Calculated properties

Formula  Space group  Case  Method  Remark  Energy of substitution [eV]
CaCrF4  No. 140  H_F, 1 in every 16 substituted  LDA  doubtful: it includes the strain energy of another functional's geometry  4.70
MgZn4Te5  No. 8  Br_Te (site 5 of 5), 1 in every 15 substituted  r²SCAN  doubtful  1.08
CdAl2Te4  I41/amd  Ga substituting for Cd, 1 in 4  MACE-MPA-0 (machine-learned potential)  -  0.11
CsKF2  No. 123  Sr_Cs, 1 in every 8 substituted  LDA  doubtful: it includes the strain energy of another functional's geometry  -0.34
Al6P5N  No. 157  C_P (site 1 of 2), 1 in every 15 substituted  GGA-PBEsol  -  2.06
Sc2InN3  No. 164  O_N (next to 3 In and 3 Sc), 1 in every 12 substituted  r²SCAN  doubtful: it includes the strain energy of another functional's geometry  -2.40
rutile GeO2  P42/mnm  In substituting for Ge, 1 in 8  LDA  doubtful: it includes the strain energy of another functional's geometry  2.63
Hf2ZrBC2  No. 156  Ti_Zr, 1 in every 4 substituted  PET-OMat-S (machine-learned potential)  -  0.38
Hf2N2S  No. 194  O_N, 1 in every 12 substituted  GGA-PBE  -  -2.03
InGa2Al3P6  No. 8  Sn_Ga (site 2 of 2), 1 in every 6 substituted  LDA  doubtful: it includes the strain energy of another functional's geometry  1.57
PbSnSSe  No. 160  Ga_Sn, 1 in every 7 substituted  r²SCAN  doubtful  0.31
W4S5Se3  No. 156  Ta_W (site 4 of 4), 1 in every 12 substituted  optB88-vdW  doubtful: it includes the strain energy of another functional's geometry  -0.68